DFT results

crystal	symmetry	functional	σ_abs/V for a small spherical nanoparticle in water at λ = 400–700 nm [μm²/μm³]	σ_abs/V for a small spherical nanoparticle in water at λ = 700–1350 nm [μm²/μm³]
Au2AgY	No. 59	r2SCAN	30	4.1